Compound & Symmetry & System & Method & Surface formation energy [J m-2] \\
\hline
HfTa2N5 & Cmcm & (021) surface & DFT (r2SCAN) & 0.47 \\